DFT results

the fcc Cu(111) / bcc Mo(110) junction, the lowest in energy of 3 small samples, listed from the bottom up, matched at 10:8 surface cells, strained by up to 0.9%, each crystal's close-packed rows turned from the last one's by 6°, with about 50% of the atoms exchanged at random between the two interfacial planes by DFT (PBEsol) (remark: the same calculation in r2SCAN missed its lab check; the mixing is imposed, and needn't be stable) => Wad (Mo on Cu, demixing energy included) 2.53 J/m²
fcc Cu(111) / Zr-terminated P6/mmm Zr4Al3(10-10) junction, bottom-up sequence, lattice matching 15:3 (surface cells), largest strain 2.5%, in-plane rotation of close-packed rows 16° per successive crystal by DFT (PBEsol) (remark: the same calculation in r2SCAN missed its lab check; an idealized interface) => work of adhesion of Zr₄Al₃ on Cu 3.02 J/m²
the C54 TiSi2(001) / 3 atomic planes of N-terminated rock-salt TiN(111) / bcc Mo(110) junction, listed from the bottom up, matched at 7:18:20 surface cells, strained by up to 3.1%, each crystal's close-packed rows turned from the last one's by 15° then 0°, with a the shortest axis and c the longest by r2SCAN meta-GGA (remark: this method missed its lab check; an idealized interface; it has moments that may be an artifact) => work of adhesion (between the lower TiSi2 and the TiN) 2.70 J/m², work of adhesion Wad of the interface between TiN and the top Mo layer 4.52 J/m²
the fcc Rh(111) / MnP-type PtSi(010) junction, listed from the bottom up, matched at 16:3 surface cells, strained by up to 2.2%, each crystal's close-packed rows turned from the last one's by 8° by DFT (PBEsol) (remark: the same calculation in r2SCAN missed its lab check; an idealized interface) => work of adhesion of PtSi on Rh 3.80 J/m²
Ti(0001) (A3)/Al(111) (A1) heterojunction, from bottom to top, strain no more than 2%, close-packed rows aligned by RPBE (remark: the same calculation in r2SCAN missed its lab check; an idealized interface) => work of adhesion between lower titanium and upper aluminum 3.19 J/m²
the bcc Ta(110) / C11b MoSi2(110) junction, listed from the bottom up, matched at 7:3 surface cells, strained by up to 1.6%, each crystal's close-packed rows turned from the last one's by 6° by RPBE (remark: the same calculation in r2SCAN missed its lab check; an idealized interface) => work of adhesion of MoSi₂ on Ta 3.84 J/m²
interface between fcc Cu(111) and CsCl-type NiAl(110), bottom-up sequence, lattice matching 16:8 (surface cells), largest strain 2.6%, in-plane rotation of close-packed rows 10° per successive crystal by DFT (PBEsol) (remark: the same calculation in r2SCAN missed its lab check; an idealized interface) => work of adhesion of NiAl on Cu 2.90 J/m²
Ru(hcp)(0001) / TaN(NaCl-type)(111), 3 atomic planes, Ta-terminated / Ru(hcp)(0001), layers named in order from the bottom, domain matching 4:3:4 in surface cells, strain within 0.3%, close-packed rows offset in azimuth by 30° then 30° relative to the preceding layer by r2SCAN meta-GGA (remark: this method missed its lab check; an idealized interface) => work of adhesion Wad of the interface between TaN and the top Ru layer 5.99 J/m²
the bcc Mo(110) / C11b WSi2(110) junction, listed from the bottom up, matched at 10:4 surface cells, strained by up to 0.7%, each crystal's close-packed rows turned from the last one's by 5° by DFT (PBEsol) (remark: the same calculation in r2SCAN missed its lab check; an idealized interface; a lower structure may exist) => work of adhesion of WSi₂ on Mo 4.75 J/m²
CsCl-type IrAl(110) / Si-terminated fluorite NiSi2(111) junction, listed from the bottom up, strained by up to 1.6%, each crystal's close-packed rows turned from the last one's by 9° by RPBE (remark: the same calculation in r2SCAN missed its lab check; an idealized interface) => work of adhesion per unit area for NiSi₂ atop IrAl 1.82 J/m²
Ru(0001) under a methylated silica monolayer that faces it with 4 hydroxyl groups per Si8O12 cell, model of a low-dielectric-constant material by RPA (remark: not checked against measurements; an idealized interface; sensitive to the k-points) => work of adhesion 0.215 J/m²
fcc Ir(111) / 7 atomic planes of N-terminated WC-type TaN(0001) / fcc Ir(111) junction, stacking sequence from the bottom, 16:13:16 surface-cell match, coherency strain at most 1.8%, relative azimuthal rotation of close-packed rows between neighbours 14° then 14°, twin relationship between the leads by r2SCAN meta-GGA (remark: this method missed its lab check; an idealized interface) => work of adhesion Wad of the interface between TaN and the top Ir layer 2.23 J/m²